First-principles data

r2SCAN with HSE06 band edges run on Bi₂ErO₄Cl (P4/mmm, #123), Er vacancy (V(Er)), growth conditions most conducive to defect formation (remark: further charges may be stable) finished: defect formation energy at the valence band maximum (q = +3) = 4.97 eV, defect formation energy at the valence band maximum (q = +1) = 5.41 eV, defect formation energy at the valence band maximum (q = 0) = 6.37 eV, defect formation energy at the valence band maximum (q = -1) = 7.26 eV, defect formation energy at the valence band maximum (q = -2) = 7.68 eV, defect formation energy at the valence band maximum (q = -3) = 8.80 eV